Calculated properties

Calculations on CsKO2Cl (Cm) with r²SCAN yield an average distance from the K site to its 7 nearest neighbors of 2.967 Å.